Crystal	Case	Method	r(Mo···C) of the scissile bond in the transition structure [Å]	ν‡ (magnitude of the imaginary frequency, fixed slab) [cm⁻¹]	Bader charge on the adsorbate in the transition state (net) [e]	Zero-point energy correction to the forward activation energy [eV]
reaction Mo(CH2CHCH2)Cp(CO)2* → Mo(CH2CHCH2)Cp(CO)* + CO* on Mo(110) precovered with 9.1 CO per nm²	lateral cell area: 1.75 nm²	rev-vdW-DF2	2.89	119	-1.80	-0.03